{"compound": "Ni2LaMgP2", "space_group": "P-3m1, trigonal", "system": "ε_biax = -1.5% in the (11-20) plane", "method": "DFT (r2SCAN)", "remark": "without LO-TO splitting", "highest optical phonon frequency at Γ [cm^-1]": 336}
{"compound": "strontium zinc oxide", "space_group": "P3121, trigonal", "method": "rigid-ion Morse (force field)", "G_H [GPa]": 25.77, "VRH Young's modulus [GPa]": 70.33, "second-order elastic constant C11 [GPa]": 131.8, "second-order elastic constant C12 [GPa]": 82.43, "second-order elastic constant C13 [GPa]": 64.49, "second-order elastic constant C33 [GPa]": 104.6}